Calculated properties

| formula | symmetry | system | experimental value | method | remark | magnetic moment [μB per atom] |
|---|---|---|---|---|---|---|
| Ir3Co4 | R3m | uniaxial strain ∥ [1-100]: +1% | - | HSE06 | - | 1.2 |
| GdPd2Si2 | I4/mmm | uniaxial strain ∥ [001]: -4.5% | - | HSE03 | - | 1.4 |
| CrNi3Te4 | R3m | spin spiral with a rotation angle of 120° | - | r2SCAN | - | 0.0 |
| Mg2GdAg | I4/mmm | - | - | vdW-DF2 | - | 0.0 |
| TaRuCoGa | F-43m | +1% isotropic strain within the (111) plane | - | LDA (VWN) | - | 0.2 |
| Fe3Ge2 | R-3m | ↑↑↓ spin order | Fe1.5Ge (alloy, Ni2In type, P63/mmc): saturation moment per atom = 0.84 μB | PBEsol+SOC | doubtful | 0.2 |
| CaVB3O7 | Cmme | - | - | PBE+U | - | 0.0 |
| MnAs2O6 | P-31m | spins parallel | - | MS1 | - | 0.6 |